compound  space group  theory  interband part of Im ε(ω) at a photon energy of 0.5 eV  interband part of Im ε(ω) at a photon energy of 0.75 eV  interband part of Im ε(ω) at a photon energy of 1 eV  interband part of Im ε(ω) at a photon energy of 1.25 eV  interband part of Im ε(ω) at a photon energy of 1.5 eV  interband part of Im ε(ω) at a photon energy of 2 eV
BiIn3Te  P2_1/m  r2SCAN+rVV10  13  17  27  46  45  30